Calculated properties

twin boundary on the (21$\bar{3}$3) plane of hcp Hf | r2SCAN + Landauer transport (remark: this method missed its lab check) | area-normalized resistance: 2.24 fΩ m² | ⟨R⟩, average electron reflection probability: 54.1 % | area-normalized Landauer conductance: 0.2419 ×10¹⁵ S/m²